At the vdW-DF2 level, a (111)-oriented surface of Mg₂Rh₆C (Fm3̄m, #225) (slab thickness = 13.6 Å) shows a density of states within about 0.2 eV of the Fermi level of 0.797 states/eV per atom. According to r²SCAN+SOC, the (100) surface of SrScSn (P4/nmm) (7.2 Å film) has a density of states within about 0.2 eV of the Fermi level of 1.370 states/eV per atom. According to r²SCAN+rVV10, FePd3Cu (Cmcm) has a density of states within about 0.2 eV of the Fermi level of 0.451 states/eV per atom, a spin polarisation near the Fermi level of -40.99 % and a largest spin moment on one atom of 3.506 μB. According to DFT (LDA), Pt₃Ag₂ (I4/mmm, #139) has a density of states within about 0.2 eV of the Fermi level of 1.132 states/eV per atom. At the DFT-HSE06 level, a (001)-oriented surface of Zr₆NO₂ (Pnnm, #58) (slab thickness = 4.9 Å) shows a density of states within about 0.2 eV of the Fermi level of 0.548 states/eV per atom. According to DFT-PBEsol, a (110)-oriented surface of Ta₃Pt₄ (I4/mmm, #139) (slab thickness = 7.1 Å) has a density of states within about 0.2 eV of the Fermi level of 0.643 states/eV per atom. According to HISS, a (101)-oriented surface of Fe₄Rh₅Cu (P4/mmm, #123) (slab thickness = 8.8 Å) has a density of states within about 0.2 eV of the Fermi level of 0.193 states/eV per atom, a spin polarisation near the Fermi level of -5.35 % and a largest spin moment on one atom of 3.731 μB. At the DFT-r2SCAN level, HfPdSi₂ (Pmc2₁, #26) shows a density of states within about 0.2 eV of the Fermi level of 0.463 states/eV per atom. According to r²SCAN+SOC, the (110) surface of Co4Zn (I4/m) (3.9 Å film) has a density of states within about 0.2 eV of the Fermi level of 0.789 states/eV per atom, a largest spin moment on one atom of 1.998 μB and a largest orbital moment on one atom, in size of 0.077 μB. At the HSEsol level, a (110)-oriented surface of Pt₂Au (I4/mmm, #139) (slab thickness = 5.9 Å) shows a density of states within about 0.2 eV of the Fermi level of 0.567 states/eV per atom. According to DFT-HSE06, RbO2F2 (C2/m) has a density of states within about 0.2 eV of the Fermi level of 0.593 states/eV per atom. At the DFT-PBEsol level, In₅N₂AsSb₂ (Cm, #8) shows a density of states within about 0.2 eV of the Fermi level of 0.122 states/eV per atom. At the DFT-HSE06 level, the (0001) surface of ZnIr2Sn2 (P-3m1) (11.0 Å film) shows a density of states within about 0.2 eV of the Fermi level of 0.301 states/eV per atom. According to DFT (LDA), the (110) surface of Pt (I4/mmm) (21.3 Å film) has a density of states within about 0.2 eV of the Fermi level of 1.206 states/eV per atom. According to DFT-PBEsol, a (0001) thin film of TiGe₂ (~11 Å thick, outermost Ti replaced by Ta) has a density of states within about 0.2 eV of the Fermi level of 0.753 states/eV per atom. At the DFT-HSE06 level, a (112̄0)-oriented surface of YScCu₂Ga₂ (P3̄m1, #164) (slab thickness = 6.4 Å) shows a density of states within about 0.2 eV of the Fermi level of 0.587 states/eV per atom. At the DFT-PBEsol level, MnRh₅In₄ (P4/mmm, #123) shows a density of states within about 0.2 eV of the Fermi level of 0.431 states/eV per atom, a spin polarisation near the Fermi level of 15.34 % and a largest spin moment on one atom of 3.768 μB. At the SG4 level, a (001)-oriented surface of YNi₂Zn (Pmma, #51) (slab thickness = 13.0 Å) shows a density of states within about 0.2 eV of the Fermi level of 0.635 states/eV per atom. According to v2-sregTM, a (110)-oriented surface of Ba₂IrO₆ (Fm3̄m, #225) (slab thickness = 5.7 Å) has a density of states within about 0.2 eV of the Fermi level of 0.790 states/eV per atom. At the DFT-r2SCAN level, a (100)-oriented surface of LaCo₂B₂ (I4/mmm, #139) (slab thickness = 7.1 Å) shows a density of states within about 0.2 eV of the Fermi level of 0.738 states/eV per atom. At the DFT-PBEsol level, a (110)-oriented surface of TiAuCuIn (F4̄3m, #216) (slab thickness = 4.5 Å) shows a density of states within about 0.2 eV of the Fermi level of 0.909 states/eV per atom. According to DFT-HSE06, the (001) surface of Cr (Pm-3n) (10.7 Å film) has a density of states within about 0.2 eV of the Fermi level of 0.658 states/eV per atom. At the HSEsol level, a (101̄0)-oriented surface of ZrRhAs (P6̄2m, #189) (slab thickness = 22.9 Å) (remark: doubtful: the cell's symmetry or starting geometry may have kept it from a lower structure) shows a density of states within about 0.2 eV of the Fermi level of 0.341 states/eV per atom. At the rVV10+U level, PrCuSb₂ (P4/nmm, #129) shows a density of states within about 0.2 eV of the Fermi level of 0.309 states/eV per atom, a spin polarisation near the Fermi level of -0.57 % and a largest spin moment on one atom of 1.996 μB. At the DFT-r2SCAN level, a (001) film of DyTiGe (about 8 Å thick, with Lu for the outermost Dy) shows a density of states within about 0.2 eV of the Fermi level of 0.595 states/eV per atom. According to DFT-r2SCAN, a (100)-oriented surface of SrLa₄Te₅ (I4/mmm, #139) (slab thickness = 9.1 Å) has a density of states within about 0.2 eV of the Fermi level of 0.656 states/eV per atom. At the DFT (LDA) level, a (110)-oriented surface of MgPt₄Pd₄ (I4/mmm, #139) (slab thickness = 11.8 Å) shows a density of states within about 0.2 eV of the Fermi level of 1.397 states/eV per atom. At the r²SCAN+D3(BJ)+SOC level, a (001)-oriented surface of Pt₅Cu₆Zn (Immm, #71) (slab thickness = 5.7 Å) shows a density of states within about 0.2 eV of the Fermi level of 0.548 states/eV per atom. According to MS1, a (001) thin film of PtCu₂ (film thickness ~11 Å) has a density of states within about 0.2 eV of the Fermi level of 0.485 states/eV per atom. According to r²SCAN-L, V₅Ge (Cmmm, #65) has a density of states within about 0.2 eV of the Fermi level of 0.896 states/eV per atom. At the BLYP level, CaRhSb₂ (P4/nmm, #129) (remark: doubtful) shows a density of states within about 0.2 eV of the Fermi level of 0.766 states/eV per atom. At the r²SCAN+rVV10 level, a (110)-oriented surface of YAg₂Al (Fm3̄m, #225) (slab thickness = 11.9 Å) shows a density of states within about 0.2 eV of the Fermi level of 0.480 states/eV per atom.